{"compound": "Cd1 O3 Pb1 Zn1", "space_group": "P4mm, No. 99", "system": "in the ZnCdSnO3 lattice", "method": "DFT (LDA)", "calculated bandgap [eV]": 0.00}
{"compound": "Hf3 Se10 V2", "space_group": "P-3m1, No. 164", "system": "ε_biax = -3% in the (0001) plane", "method": "PBE+D3(BJ)", "degree of spin polarisation around E_F [%]": 41.10, "mean in-plane stress σ_∥ (positive = tensile) [GPa]": -3.863}
{"compound": "Ca2 Nb1 O6 Ru1", "space_group": "I4/m, No. 87", "system": "in the Sr2RuNbO6 lattice", "method": "revPBE", "density of states within about 0.2 eV of the Fermi energy [states/eV per atom]": 0.398, "degree of spin polarisation around E_F [%]": -95.40, "largest local magnetic moment (spin contribution) [μB]": 0.759}
{"compound": "Al1 Au1 Ga1", "space_group": "F-43m, No. 216", "method": "DFT-PBEsol", "calculated bandgap [eV]": 0.00}
{"compound": "wurtzite aluminum arsenide", "method": "DFT-PBE", "G_H [GPa]": 38.43, "isotropic Young's modulus in the Voigt–Reuss–Hill (VRH) scheme [GPa]": 96.87, "relative energy vs. the P63/mmc polymorph [meV atom⁻¹]": -237.2, "experiment": "AlAs (F-43m): shear modulus 42.4 GPa, Young's modulus 116 GPa"}
{"compound": "Ga5 Ti1 V1", "space_group": "Pmc21, No. 26", "method": "DFT-PBE", "mean atomic volume [Å³/atom]": 16.2}
{"compound": "As2 Nb1 P2 W1", "space_group": "Cm, No. 8", "method": "DFT-PBEsol", "density of states within about 0.2 eV of the Fermi energy [states/eV per atom]": 0.444}
{"compound": "Sn3N4", "space_group": "P31c", "method": "DFT-PBE", "bulk modulus B [GPa]": 110, "experiment": "Sn3N4 (γ, spinel, Fd-3m): bulk modulus 149 GPa (equation of state)"}